| Crystal | Case | Theory | Remark | Lattice strain Δc/c₀ at zero stress [%] | Fractional change in lattice spacing normal to c if the supercell were relaxed [%] | Lattice strain Δa/a$_0$ normalised by the number of dopant atoms per unit volume [Å³] | Calculated strain-only band gap change ΔE$_g$ on doping [eV] |
|---|---|---|---|---|---|---|---|
| 4H-SiC (space group P6₃mc) in which N replaces 2.78% of the C atoms (1.3×10²¹ cm⁻³) | periodic array of neutral dopants, site beside 4 Si (hexagonal), at the undoped r2SCAN lattice, site symmetry 3m | r2SCAN meta-GGA | not checked against measurements; another form is close in energy, and other methods may prefer it | -0.117 | -0.082 | -0.70 | 0.002 |
| 4H-SiC:N (P63mc, 1.56% of C sites, [N] = 7.6×10²⁰ cm⁻³) | periodic array of neutral dopants, site beside 4 Si (quasi-cubic), at the undoped r2SCAN lattice, site symmetry 3m | r2SCAN meta-GGA | not checked against measurements; another form is close in energy, and other methods may prefer it | -0.032 | -0.061 | -0.68 | -0.002 |
| Si3Ge (P-4m2) with Ga on 2.08% of the Si sites (7.5×10²⁰ cm⁻³) | ordered alloy, periodic array of neutral dopants, site beside 2 Si and 2 Ge, at the undoped r2SCAN lattice, site symmetry mm2 | r2SCAN meta-GGA | not checked against measurements; another form is close in energy, and other methods may prefer it | 0.119 | 0.043 | 0.91 | 0.001 |
| 4H-SiC (space group P6₃mc) in which B replaces 6.25% of the C atoms (3.0×10²¹ cm⁻³) | periodic array of neutral dopants, site beside 4 Si (quasi-cubic), at the undoped r2SCAN lattice, site symmetry 3m | r2SCAN meta-GGA | not checked against measurements; another form is close in energy, and other methods may prefer it | 0.813 | 0.301 | 1.56 | -0.025 |
| Si$_3$Ge in the P-4m2 structure with 4.17% In occupancy of the Si sublattice (1.5×10²¹ cm⁻³) | ordered alloy, periodic array of neutral dopants, site beside 2 Si and 2 Ge, at the undoped r2SCAN lattice, site symmetry mm2 | r2SCAN meta-GGA | not checked against measurements; another form is close in energy, and other methods may prefer it | 0.609 | 0.580 | 3.91 | 0.038 |
| 4H-SiC (space group P6₃mc) in which Sb replaces 2.78% of the Si atoms (1.3×10²¹ cm⁻³) | periodic array of neutral dopants, site beside 4 C (quasi-cubic), at the undoped r2SCAN lattice, site symmetry 3m | r2SCAN meta-GGA | not checked against measurements; another form is close in energy, and other methods may prefer it | 0.457 | 0.424 | 3.24 | -0.001 |
| 4H-SiC (P63mc) with P on 0.781% of the Si sites (3.8×10²⁰ cm⁻³) | periodic array of neutral dopants, site beside 4 C (quasi-cubic), at the undoped r2SCAN lattice, site symmetry 3m | r2SCAN meta-GGA | not checked against measurements; another form is close in energy, and other methods may prefer it | -0.025 | -0.024 | -0.65 | 0.000 |
| 4H-SiC (space group P6₃mc) in which Bi replaces 2.08% of the C atoms (1.0×10²¹ cm⁻³) | periodic array of neutral dopants, site beside 4 Si (hexagonal), at the undoped r2SCAN lattice, site symmetry 3m | r2SCAN meta-GGA | not checked against measurements; another form is close in energy, and other methods may prefer it | 0.848 | 0.835 | 8.32 | 0.001 |
| InGaZnO4 (R3m) with F on 6.25% of the O sites (3.1×10²¹ cm⁻³) | crystal with Ga and Zn in separate layers, periodic array of neutral dopants, site beside 1 Ga and 3 Zn, at the undoped r2SCAN lattice, site symmetry 3m | r2SCAN meta-GGA | not checked against measurements; another form is close in energy, and other methods may prefer it | 1.164 | 0.442 | 2.23 | -0.091 |
| 4H-SiC (space group P6₃mc) in which Ga replaces 6.25% of the C atoms (3.0×10²¹ cm⁻³) | periodic array of neutral dopants, site beside 4 Si (hexagonal), at the undoped r2SCAN lattice, site symmetry 3m | r2SCAN meta-GGA | not checked against measurements; another form is close in energy, and other methods may prefer it | 2.411 | 1.359 | 5.65 | -0.050 |
| tetragonal SnO$_2$ (P42/mnm) doped with 8.6×10²⁰ cm⁻³ Cl (1.56% of the O sites) | periodic array of neutral dopants, at the undoped r2SCAN lattice, site symmetry mm2 | r2SCAN meta-GGA | not checked against measurements; another form is close in energy, and other methods may prefer it | 0.480 | 0.583 | 6.37 | -0.188 |
| H-doped ZnO (P63mc, 2.78% of O sites substituted, 1.2×10²¹ cm⁻³) | periodic array of neutral dopants, at the undoped r2SCAN lattice, site symmetry 3m | r2SCAN meta-GGA | not checked against measurements; another form is close in energy, and other methods may prefer it | 0.147 | 0.054 | 0.72 | -0.005 |